Computed values

monoclinic Ta2AsP [Pc] was studied in PET-OMat-S (machine-learned potential), where its mean atomic volume equals 17 Å³ per atom.

A (1 0 0) slab of monoclinic TaNb [P2_1/m] (film 8.4 angstroms in thickness) was studied in PET-OMAD-S (machine-learned potential), where its γ_surf equals 2.6 J m⁻².

Within PBE+D3(BJ), a 2D sheet of rhombohedral NiClBr [R3m] (2 layers thick) is found to have a largest single-site spin moment (m_max) of 1.442 Bohr magnetons.

monoclinic W2MoS5Te [Cm] was studied in GLLB-SC (remark: doubtful), where its effective mass of electrons equals 0.62 m_0.

Within SevenNet-l3i5+D3(BJ) (machine-learned potential), a Ti atom occupying an Y lattice site (site 2 of 2) in cubic Y2O3 [Ia-3] (1 of 16 replaced) is found to have a substitution energy E_sub of 2.1 eV.

orthorhombic SrCaFe4As4 [Cmmm] was studied in DFT-LDA (remark: doubtful: it includes the strain energy of another functional's geometry), where its formation energy per atom equals -0.6 eV/atom.

Within GGA-PBEsol, a neutral In-on-Sc antisite defect (site 2 of 2) in monoclinic Y2Sc2InN5 [Cm] (calculated in a cell of 30 atoms) is found to have an avg. 1NN radial relaxation around the defect (+ outward, − inward) of 0.078 angstrom and a maximum host-atom displacement of 0.127 angstrom.

The (100) surface of BaCuNiAs2 [I-4m2] (8.4 Å film) was studied in GGA-PBE, where its D(E) averaged from about 0.2 eV below to about 0.2 eV above E_F equals 0.728 states/eV per atom.

Within GGA-PBE, a (0 1 0) slab of orthorhombic TaW [Cmmm] (film 4.6 angstroms in thickness) is found to have a γ_surf of 2.7 J m⁻².

A neutral In vacancy (next to 3 As and 1 Sb) in In4PAs2Sb [P3m1] (32-atom cell, from the pure elements) was studied in GGA-PBEsol (remark: doubtful), where its ΔE_f equals 2.5 eV.

Within GGA-PBE, a (11-20) slab of rhombohedral Cd5SSe2Te2 [R3m] (film 6.7 angstroms in thickness) is found to have a mean nearest-neighbour (NN) spacing of 2.640 angstrom, a film thickness measured between the outermost atomic centers of 5.128 angstrom and a minimum distance between any two atoms of 2.494 angstrom.

InGaN2 [P-4m2] was studied in SevenNet-l3i5+D3(BJ) (machine-learned potential), where its Hill-averaged shear modulus G_H equals 65.50 GPa, its isotropic Young's modulus in the Voigt–Reuss–Hill (VRH) scheme equals 171.9 GPa, its energy of mixing ΔE_mix (reference states: InN and GaN, both in space group F-43m) equals 42.05 meV per atom, its ν (Hill average) equals 0.312, its longitudinal wave velocity of the polycrystalline aggregate equals 6.070 km/s and its transverse sound velocity v_t of the polycrystalline aggregate equals 3.171 km/s.

ThCoPb [P-62m] was studied in PET-OMat-S (machine-learned potential), where its Hill-averaged shear modulus G_H equals 38.42 GPa, its isotropic Young's modulus in the Voigt–Reuss–Hill (VRH) scheme equals 102.6 GPa, its stiffness matrix element C11 equals 143.5 GPa, its stiffness matrix element C12 equals 77.71 GPa, its stiffness matrix element C13 equals 85.44 GPa and its stiffness matrix element C33 equals 146.7 GPa.

Ta substituting for W (site 1 of 2) in Ti3W3Ir2 [Pmm2] (8.33% Ta) was studied in r²SCAN, where its a-axis length equals 4.947 angstrom, its b lattice parameter equals 5.042 angstrom, its c equals 4.984 angstrom, its average nearest-neighbor distance at the 14-coordinate dopant site equals 2.918 angstrom and its atomic volume change ΔΩ/Ω_0 equals 0.430 %.

Within r²SCAN+rVV10, tetragonal BaZnAsF [P4/nmm] is found to have a calculated smallest direct gap of 0.580 eV.

A (100)-oriented film of Hf2Pd (thickness ~8 Å, Au replacing the outermost Pd atoms) was studied in GGA-PBEsol, where its D(E) averaged from about 0.2 eV below to about 0.2 eV above E_F equals 0.904 states/eV per atom.

A C atom occupying an As lattice site (site 2 of 5) in trigonal In3Ga3PAs5 [P3m1] (20% C doping) was studied in HSE03, where its calculated HOMO-LUMO energy gap ΔE_HL equals 0.000 eV.

Within HSE06@PBE, a (101) film of ZnGa2S4 (about 9 Å thick (on the ordered crystal's own axes), with O for the outermost S) is found to have a calculated smallest direct gap of 3.751 eV.

Within RPBE, Nb substituting for Ge (5-fold site) in GeO2 [C2/m] (1 in 12) is found to have a calculated largest energy gap near the Fermi level of 1.560 eV and a calculated HOMO-LUMO energy gap ΔE_HL of 0.000 eV. Experiment gives undoped GeO2 (rutile, P42/mnm) a band gap of 4.6 eV.

Within GGA-PBEsol, a Cd atom occupying a Ga lattice site (site 1 of 2) in monoclinic GaAl3N4 [Cm] (1 of 4 replaced) is found to have a net μ_spin per cell of 0.998 Bohr magnetons and a largest single-site spin moment (m_max) of 0.180 Bohr magnetons.

A (0 1 0) slab of FeB-type TiSi (film 7.2 angstroms in thickness) was studied in GGA-PBEsol, where its E_vac − E_F equals 4.0 eV.

Within GGA-PBE, rhombohedral LiOs2CuO6 [R32] is found to have an a-axis length of 5.171 angstrom and a c of 13.45 angstrom.

orthorhombic Al3As2Sb [Imm2] was studied in PBE+D3(BJ), where its calculated electronic band gap equals 1.1 eV.

Within DFT-LDA, a neutral Al-on-Ga antisite defect in rhombohedral In2GaAlO6 [R3] (calculated in a cell of 40 atoms) is found to have a calculated largest energy gap near the Fermi level of 1.743 eV and a calculated HOMO-LUMO energy gap ΔE_HL of 1.743 eV.